First-principles data

Calculations on the gas-phase dissociative electron attachment e⁻ + Cr(CO)4(SMe2) → Cr(CO)4⁻ + Me2S with PBE0-D3(BJ)//ωB97X-D3(BJ) (remark: not checked against measurements) yield a thermochemical threshold energy at 0 K of -0.24 eV.

Calculations on the gas-phase dissociative electron attachment e⁻ + Ta(CH2SiMe3)Cl4 → TaCl4 + CH2SiMe3⁻ with PBE0-D3(BJ)//ωB97X-D3(BJ) (remark: not checked against measurements) yield a thermochemical threshold energy at 0 K of 1.87 eV.

Calculations on the gas-phase dissociative ionization e⁻ + PdCpH → PdCp⁺ + H + 2 e⁻ with r2SCAN-D4//ωB97X-D3(BJ) (remark: not checked against measurements) yield a thermochemical threshold energy at 0 K of 9.34 eV.

Calculations on the gas-phase dissociative electron attachment e⁻ + CrO2Et2 → CrO2Et + C2H5⁻ with PBE0-D3(BJ)//ωB97X-D3(BJ) (remark: not checked against measurements; the double hybrid and the other functionals disagree) yield a thermochemical threshold energy at 0 K of 2.15 eV.

With CCSD(T)//ωB97X-D3(BJ), we obtain for the gas-phase dissociative ionization e⁻ + TiCp(OMe) → TiCp + OCH3⁺ (rearranged) + 2 e⁻ (remark: not checked against measurements; a ground state's spin is unsure) a thermochemical threshold energy at 0 K of 12.33 eV.

With ωB97M-V//ωB97X-D3(BJ), we obtain for the gas-phase dissociative ionization e⁻ + Sc(OH)(OiPr)2 → Sc(OH)(OiPr) + OiPr⁺ (rearranged) + 2 e⁻ (remark: not checked against measurements) a thermochemical threshold energy at 0 K of 10.51 eV.

With r2SCAN-D4//ωB97X-D3(BJ), we obtain for the gas-phase dissociative ionization e⁻ + BMe3(NHMe2) → BMe3 + HNMe2⁺ + 2 e⁻ (remark: not checked against measurements) a thermochemical threshold energy at 0 K of 8.65 eV.

Calculations on the gas-phase dissociative electron attachment e⁻ + As(OEt)3 → As(OEt)2⁻ + OEt with CCSD(T)//ωB97X-D3(BJ) (remark: not checked against measurements; a structure keeps a stray imaginary mode) yield a thermochemical threshold energy at 0 K of 2.42 eV.